DFT results

r2SCAN+rVV10 predicts that Ba2HfSe3S (space group Immm) has a mean Ba Bader volume of 28.2 Å³, a mean Hf Bader volume of 12.3 Å³, a mean Se Bader volume of 37.3 Å³ and a mean S Bader volume of 26.9 Å³. r2SCAN+U predicts that NaUTiO5 (sodium uranium titanium oxide) (space group C2/c) has an electron effective mass in a direction tilted 5 degrees from the c axis of 3.0 mₑ, a conduction-band effective mass 5° off the bc-plane normal of 3.8 mₑ and an electron effective mass along the b axis of 6.3 mₑ.